Calculated properties

amorphous phase of InGaZnO4 (3 K/ps quench), In atom (neighbours O at 2.09, 2.10, 2.11 and 2.18 Å; nearest metal In at 3.24 Å; 2.22 Å from the defect) with the most spin in its sphere at an O vacancy with one H 2.8 Å away (charge 0; as H on metal; the missing O was bonded to 1 Ga and 3 Zn; the metals nearest to the vacant site are Zn at 1.9 Å, In at 2.2 Å, Zn at 2.6 Å, Zn at 2.7 Å and Zn at 3.1 Å)
functional: LAK on r²SCAN geometries
remark: a learned potential made the glass; it may ionize in a larger cell; this form is never the stable one in HSE06
atomic s spin population ρ_s in the PAW sphere: 0.056 electrons
n_p↑ − n_p↓ within the atomic PAW sphere: 0.040 electrons
d component of the site-projected spin magnetisation (PAW sphere): 0.009 electrons

Ga-Zn-O in the amorphous phase (Ga:Zn at. ratio 2:1), Ga atom (neighbours O at 1.85, 1.94, 1.95, 1.96 and 1.98 Å; nearest metal Ga at 3.09 Å; 4.43 Å from the defect) at an O vacancy (charge +1; the missing O was bonded to 2 Ga and 1 Zn; nearest metals Ga at 1.7 Å, Zn at 2.3 Å, Ga at 3.1 Å, Ga at 3.3 Å and Ga at 3.4 Å)
functional: HSE06 on r²SCAN geometries
remark: a learned potential made the glass; it may ionize in a larger cell; this form is never the stable one in HSE06
atomic s spin population ρ_s in the PAW sphere: 0.002 electrons
n_p↑ − n_p↓ within the atomic PAW sphere: 0.000 electrons
d component of the site-projected spin magnetisation (PAW sphere): 0.000 electrons